{"compound": "AsCu3K2PRb", "space_group": "R3m, #160", "method": "MACE-MPA-0 (machine-learned potential)", "transverse speed of sound in a polycrystal [km/s]": 1.662, "elastic Debye temperature [K]": 187.8}
{"compound": "Ag2AlGaZr2", "space_group": "P-6m2, #187", "method": "r2SCAN", "density [g/cm³]": 7.418, "mean distance to the nearest neighbour [Å]": 2.754, "lattice constant a [Å]": 4.522, "lattice constant c [Å]": 6.255, "mean distance from the Ag site to its 11 nearest neighbours [Å]": 2.941}
{"compound": "C2N2S2Zn", "space_group": "P21/c, #14", "method": "rVV10", "volume [Å³/atom]": 17.8}
{"compound": "cubic perovskite monostrontium ruthenate", "method": "SCAN", "density of states within about 0.4 eV of the Fermi level [states/eV per atom]": 0.260, "spin polarisation near the Fermi level [%]": -73.30, "largest spin moment on one atom [μB]": 1.384, "measured": "SrRuO3 (perovskite, Pnma): ordered moment = 1.4 μB (for Ru, neutron diffraction)"}